We ran r2SCAN meta-GGA on LaCoIn5 [P4/mmm] (remark: metallic, and in good metals electrons carry most of the heat) and found that its κe (Wiedemann–Franz, 300 K) is 48 W m-1 K-1, its bulk-to-shear modulus ratio is 1.71, its longitudinal speed of sound is 3.82 km/s, its vt is 2.19 km/s, its average speed of sound is 2.43 km/s, its Debye temperature is 253 K and its minimum lattice thermal conductivity is 0.56 W m-1 K-1.
When TlGeBr2Cl [Cm] is calculated with HSE06 hybrid DFT, the calculated smallest direct gap is 1.37 eV, the calculated Eg^SOC is 1.32 eV and the calculated direct gap Eg,dir with spin-orbit coupling included is 1.32 eV.
We ran r2SCAN meta-GGA on Ba7Ir(BO3)6 [R-3] and found that its hydrostatic pressure coefficient of the energy gap is -3.2 meV/GPa, its calculated band gap volume deformation potential is 0.22 eV, its calculated derivative of the smallest direct gap with respect to ln V is 0.12 eV and its bulk modulus is 69.8 GPa.
We ran r2SCAN meta-GGA on Ir3PdGa4 [P4/mmm] and found that its Fermi-level density of states g(EF) in the presence of SOC is 0.37 per eV per atom.